Computed values

The reaction PH2(tBu) → C4H10P* + H* (by P-H scission, with the H going to the surface's O; PH2(tBu) = (tert-butyl)phosphine) on amorphous HfO₂ with 6.7 OH/nm² (supercell area of 1.19 nm²) was studied in r2SCAN+rVV10 (remark: one patch of a glass that a learned potential made; other bonds change too), where its Bader charge of the reacting Hf atom at the transition state equals 2.65 e, its Bader charge of the reacting O atom at the transition state equals -1.27 e, its Bader charge of the reacting P atom at the transition state equals 0.51 e and its Bader charge of the reacting H atom at the transition state equals 0.44 e.